Computed values

| crystal | space group | case | method | remark | result | lab value |
|---|---|---|---|---|---|---|
| β-Si3N4 | - | starting from the P63/m structure | PBE | - | volumetric mass density 3.104 g/cc; mean nearest-neighbour distance 1.750 Å; lattice parameter a 7.686 Å; c-axis lattice parameter 2.934 Å; shortest Si nearest-neighbor distance 1.748 Å | density = 3200 kg/m³ (β), a = 7.608, c = 2.911 Å (β) |
| In1 O3 P1 | R32, No. 155 | - | PBE | - | conduction-band effective mass 1.38 m₀ | - |
| BN | P-6m2 | at 1.5 GPa | rev-vdW-DF2 | - | volume strain εV -3.602 % | - |
| Ca2TiCrO6 | P4/mmm | - | r2SCAN | - | DOS at the Fermi level 0.328 states/eV per atom; spin polarization near EF 100 %; largest single-site spin moment (m_max) 1.623 μB | - |
| trigonal Te | - | - | PBE+D3(BJ) | - | lowest zone-center optical phonon frequency (negative if imaginary) 81.16 cm⁻¹ | - |
| ordered W0.5Mo0.5O3 | Cmm2, No. 35 | relaxed from Cmm2 form 1 | PBEsol | doubtful | static dielectric constant 22.9 | - |
| C | - | 2D sheet, biaxially strained in plane by +0.8% | PET-OMat-S (machine-learned potential) | - | strain energy 4.235 meV atom⁻¹; mean normal membrane stress (tension positive) 3.166 N/m | - |
| SrLu2Mn2O7 | C2/m | - | r2SCAN | - | total magnetic moment per atom 0.67 μ_B/atom | - |
| rhombohedral Sb | R-3m | +6.75% shear strain between [0001] and [1-100] | LDA | - | lowest zone-center optical phonon frequency (negative if imaginary) 65.01 cm⁻¹ | - |
| O3 W1 Zn1 | R-3c, No. 167 | uniaxial strain ε = +0.5% along [11-20] | PBEsol | - | strain averaged over the two transverse directions -0.228 % | - |
| CdS | P63mc | +0.75% uniaxial strain along [0001] | Stillinger-Weber (force field) | - | strain energy 0.480 meV atom⁻¹; tension-positive uniaxial stress 0.831 GPa | - |
| ordered W0.5Mo0.5Si2 | C2/m, No. 12 | uniaxial strain ε = +1.5% along [001] | PET-MAD-S 1.6 (machine-learned potential) | - | average volume per atom 13.4 Å^3/atom | - |